Computed values

Calculations on interstitial H at the (101) twin boundary in monoclinic HfO2 (in charge state +1, with 0.82 nm² of boundary area per solute atom) with HSE (remark: not checked against measurements; no finite-size charge correction) yield a minimum segregation energy over all sites, referenced to an interstitial site in bulk HfO2 (negative = attractive) of -0.17 eV.